Calculated properties

N on O's site in amorphous InGaZnO4, at an O site originally bonded to In at 2.06 Å, Zn at 2.16 Å, In at 2.21 Å, In at 2.24 Å | HSE06 (remark: a learned potential made the glass; not checked against measurements, and a related check on crystals missed; one site in one model; includes a lasting rearrangement of the glass) | reaction energy Er for occupying the vacant O site from ½N₂ (charge state going from 0 to -1, electron chemical potential at the CBM, negative if downhill) 0.61 eV | reaction energy Er for occupying the vacant O site from ½N₂ (charge state going from +2 to -1, electron chemical potential at the CBM, negative if downhill) -0.42 eV